[DFT-r2SCAN] lithium manganese nitride (Li2MnN2) in Ibam, orthorhombic: elastic shear modulus = 51 GPa, Young's modulus = 130 GPa
[DFT-r2SCAN] thulium platinum silicide (TmPt3Si2) in Imma, orthorhombic (remark: 4f moments left out; the magnetic order is undecided): magnetic moment = 0.0 μ_B/atom